Computed values

Within PBEsol+DMFT, L12 Fe3Pt(311) in #221 (4.4 Å thin film) is found to have a largest lasting moment of a d shell in the paramagnet of 2.795 μB and a largest instantaneous moment of a d shell of 2.933 μB.
A Sb dopant on a Mo site (site 2 of 2) in TaMo2ReSe8 in #25 (1 in every 4 substituted) was studied in PBEsol+DMFT, where its largest lasting moment of a d shell in the paramagnet equals 0.185 μB and its largest instantaneous moment of a d shell equals 1.780 μB.
Within PBEsol+DMFT, FePt4Zn in #123 is found to have a largest lasting moment of a d shell in the paramagnet of 2.551 μB and a largest instantaneous moment of a d shell of 2.773 μB.
Within PBEsol+DMFT, a neutral vacancy on the Fe sublattice in CaFeO2Cl in #12 (30 atoms per supercell) (remark: not the ground state) is found to have a largest lasting moment of a d shell in the paramagnet of 4.523 μB and a largest instantaneous moment of a d shell of 4.574 μB.
Within PBEsol+DMFT, a Ta dopant on a Nb site in 3R-NbSe2 in #160 (14.3% Ta substitution) is found to have a largest lasting moment of a d shell in the paramagnet of 0.275 μB and a largest instantaneous moment of a d shell of 1.713 μB.
Within PBEsol+DMFT, the (11-20) surface of YNi2In in R-3m (4.4 Å film) is found to have a largest lasting moment of a d shell in the paramagnet of 0.069 μB, a largest instantaneous moment of a d shell of 0.979 μB and a mass enhancement of the quasiparticles of 1.248.
WMo2Co2 in I4mm was studied in PBEsol+DMFT, where its largest lasting moment of a d shell in the paramagnet equals 0.534 μB, its largest instantaneous moment of a d shell equals 1.762 μB and its mass enhancement of the quasiparticles equals 1.638.
A Mn dopant on a Ti site in geikielite (MgTiO3) in #148 (1 in every 14 substituted) was studied in PBEsol+DMFT, where its largest lasting moment of a d shell in the paramagnet equals 2.965 μB and its largest instantaneous moment of a d shell equals 3.166 μB.
A Zn dopant on a Mn site in VMnGaC in #164 (1 in every 8 substituted) was studied in PBEsol+DMFT, where its largest lasting moment of a d shell in the paramagnet equals 1.628 μB and its largest instantaneous moment of a d shell equals 2.390 μB.
Within PBEsol+DMFT, CoGa5 in #140 is found to have a largest lasting moment of a d shell in the paramagnet of 0.083 μB and a largest instantaneous moment of a d shell of 1.365 μB.
Within PBEsol+DMFT, LaNiSiN in #129 is found to have a largest lasting moment of a d shell in the paramagnet of 0.068 μB and a largest instantaneous moment of a d shell of 0.985 μB.
Cd substituting for Fe in MnZnFe4O8 in F-43m (1 in 8) was studied in PBEsol+DMFT, where its largest lasting moment of a d shell in the paramagnet equals 4.803 μB and its largest instantaneous moment of a d shell equals 4.822 μB.
Ru2NiGa3 in #123 was studied in PBEsol+DMFT, where its largest lasting moment of a d shell in the paramagnet equals 0.108 μB, its largest instantaneous moment of a d shell equals 1.436 μB and its mass enhancement of the quasiparticles equals 1.189.
Within PBEsol+DMFT, Cd substituting for Ga in MnFeNiGa in F-43m (1 in 8) is found to have a largest lasting moment of a d shell in the paramagnet of 3.240 μB and a largest instantaneous moment of a d shell of 3.466 μB.
Within PBEsol+DMFT, a neutral vacancy on the Ti sublattice (next to 8 Fe) in Ti3MnFe2 in #123 (24 atoms per supercell) is found to have a largest lasting moment of a d shell in the paramagnet of 0.605 μB and a largest instantaneous moment of a d shell of 2.003 μB.
Within PBEsol+DMFT, neutral La on the Mn site in La2MnIr3 in #166 (24 atoms per supercell) is found to have a largest lasting moment of a d shell in the paramagnet of 3.222 μB and a largest instantaneous moment of a d shell of 3.472 μB.